When single Ni atom on suspended single-layer 1H-MoSe$_{2}$ with one V_Se in the top face is calculated with r2SCAN+rVV10 (remark: this method missed its lab check), the E$_{ads}$ at the most favorable site, referenced to the isolated atom, positive for binding is 4.27 eV, the ΔE$_{TS}$ for atom permeation, referenced to the gas-phase atom is -1.69 eV, the lowest-energy-site energy with respect to bulk nickel is 0.58 eV, the formation energy of the pass-through transition state, referenced to bulk Ni is 3.16 eV, the most favorable site energy, adatom on the perfect sheet as reference is -1.42 eV and the ΔE$_{TS}$ for passing through the sheet (ref. adatom on pristine sheet) is 1.16 eV.